Calculated properties

InGaZnO4 (amorphous, low density, 4.75 g/cm³), O atom (bonded to 1 In and 3 Zn; 3.71 Å from the defect) at interstitial H (charge +1; as a hydroxyl; nearest metals In at 2.6 Å, In at 2.6 Å, Zn at 2.8 Å, In at 2.8 Å and Zn at 3.0 Å) by r2SCAN (remark: not checked against measurements; a learned potential made the glass; without the cell's charged background, about 0.2 eV higher per unit of positive charge; with the core hole its sign may differ) => initial-state oxygen 1s core-electron binding energy minus its mean value in the film without defects -0.14 eV, defect-induced initial-state shift in the O 1s binding energy of the same atom 0.05 eV